Calculated properties

We ran the Wannier-Mott model (on r²SCAN's masses and permittivity) on LiHfON [Pmmn] and found that its Wannier–Mott exciton Rydberg energy Ry* is 0.123 eV and its effective Bohr radius of the Mott-Wannier exciton is 10.7 Å.
We ran the Wannier-Mott model (on r²SCAN's masses and permittivity) on orthorhombic As$_{3}$Ga$_{2}$H$_{3}$SeZn [Cmc2$_{1}$] and found that its Wannier–Mott exciton Rydberg energy Ry* is 0.025 eV and its effective Bohr radius of the Mott-Wannier exciton is 40.1 Å.